| compound | space group | case | theory | remark | result |
|---|---|---|---|---|---|
| c-boron nitride | - | V_N, defect charge of -1 | r2SCAN | the vacancy's electrons may be shared out unevenly | Bader charge of B (mean over 4 atoms 1.5 Å from the defect's centre) 1.49 e; Bader charge of N (mean over 4 atoms 2.5 Å from the defect's centre) -2.14 e; Bader charge of N (mean over 8 atoms 2.6 Å from the defect's centre) -2.23 e |
| bare Ru(0001) | - | B atom (in B2H5; bonded to 3 H and B, and to 2 Ru of the surface) of reacted B2H6 (split into B2H5 (on Ru) and H (on Ru)), coverage 0.99 per nm² | r2SCAN on r2SCAN+rVV10 geometries | other products may be lower | Bader charge of B (ground state) 1.16 e; Bader charge of B (with the core hole, counting its charge) -0.37 e; adsorbate's gain of Bader electrons with the core hole (which overstates the charge transfer) 0.99 |
| Si | Fd-3m | B on Si's site at the intrinsic stacking fault on (111), charge -1 | r2SCAN (VASP) | - | Bader charge of B (on the site nearest the fault plane) -1.1 e; shortest B-Si distance (on the site nearest the fault plane) 2.084 Å; displacement of B off its site (on the site nearest the fault plane) 0.00 Å; Bader charge of B (far from the fault) -1.2 e; shortest B-Si distance (far from the fault) 2.084 Å; displacement of B off its site (far from the fault) 0.00 Å |
| SiC | P63mc | B on Si's site at the quadruple Shockley stacking fault (4,4) on (0001), 4H polytype, Zhdanov numbers counted towards the Si face, charge -1 | r2SCAN (VASP) | - | Bader charge of B (on the site nearest the fault plane) 1.8 e; shortest B-C distance (on the site nearest the fault plane) 1.766 Å; displacement of B off its site (on the site nearest the fault plane) 0.00 Å; Bader charge of B (far from the fault) 1.8 e; shortest B-C distance (far from the fault) 1.766 Å; displacement of B off its site (far from the fault) 0.00 Å |
| Ge (germanium) | - | As_Ge–B_Ge center, at the measured lattice, charge 0, atom: B with 3 Ge at 2.15 Å and 1 As at 2.18 Å, part of the defect | r2SCAN | - | Bader charge of B (ground state) -0.17 e |
| pristine α-Al2O3(0001) | - | B atom (bonded to 3 F, and to O of the surface) of intact adsorbed BF3, coverage 0.73 × 10¹⁴ cm⁻² | r2SCAN on r2SCAN+rVV10 geometries | partly dissociated, with a bond stretched by over 18% | Bader charge of B (ground state) 2.44 e; Bader charge of B (with the core hole, counting its charge) 2.23 e; adsorbate's gain of Bader electrons with the core hole (which overstates the charge transfer) 0.49 |